At the HSE06@PBE level, a (010)-oriented surface of monoclinic GaAlN₂ (space group Cm) (film thickness 6.3 Å) shows a computed band gap of 3.48 eV. At the HSE06@PBE level, the (0001) surface of alpha-quartz SiO2 (space group P3121) (9.1 Å film) shows a computed band gap of 5.63 eV. Experiment gives bulk SiO2 (hexagonal, P3121) a band gap of 8.9 eV (direct). At the HSE06@PBE level, Sn5ZnO6 (space group Pm) shows a computed band gap of 1.10 eV. According to LDA (VWN), a (111)-oriented surface of L12 TaCo₃ (film thickness 4.1 Å) has a computed band gap of 0.00 eV. At the HSE06 level, an atomically thin sheet of rhombohedral Al₂TeSe (space group R3m) (number of layers: 1) shows a computed band gap of 2.23 eV. According to AM05, tetragonal SeS (space group P4/mmm) has a computed band gap of 0.00 eV. According to PBE, HfTa2W3C6 (space group Pm) has a computed band gap of 0.00 eV. At the LDA level, a (112̄0)-oriented surface of rhombohedral SiGe (space group R3̄m) (H-terminated 6.0 Å slab) shows a computed band gap of 1.37 eV. Experimentally, Si0.5Ge0.5 (alloy, amorphous) has an optical gap of 1.45 eV (film, hydrogenated a-Si,Ge:H, about 50 at.% Ge, glow discharge, Tauc plot). According to HSE06, trigonal GaAl₂P₃ (space group P3m1) has a computed band gap of 2.26 eV. According to HSE06@PBE, a (101̄0)-oriented surface of wurtzite MgTe (film thickness 4.0 Å) has a computed band gap of 3.65 eV. In the lab, bulk MgTe (β, wurtzite, P63mc) shows a band gap of 3.49 eV (direct). According to HSE06@PBE, the (001) surface of CdAs (space group Pbca) (4.1 Å film) has a computed band gap of 1.57 eV. At the PBE level, the (100) surface of TiBrCl (space group P4/nmm) (9.2 Å film) shows a computed band gap of 0.28 eV. At the HSEsol level, a (112̄0)-oriented surface of trigonal Si₂GeSn (space group P3m1) (H-terminated 8.2 Å slab) shows a computed band gap of 2.01 eV. According to PBE0@PBE, an atomically thin sheet of monoclinic WMoTe₄ (space group Cm) (number of layers: 1) has a computed band gap of 2.28 eV. According to LDA, a (101̄0)-oriented surface of hexagonal AlVC₂ (space group P6₃mc) (film thickness 11.4 Å) has a computed band gap of 0.00 eV. At the PBE+rVV10L level, rhombohedral BiSbTe₃ (space group R3m) (remark: doubtful: the gap is so narrow that the bands may be crossed or inverted) shows a computed band gap of 0.11 eV.